{"compound": "rhombohedral AgBiSe2", "space_group": "R-3m", "system": "+1.6% biaxial strain in the (10-10) plane", "method": "PET-OMat-S (machine-learned potential)", "energy relative to the unstrained cell [meV/atom]": 2.800, "mean in-plane stress, positive in tension [GPa]": 1.106}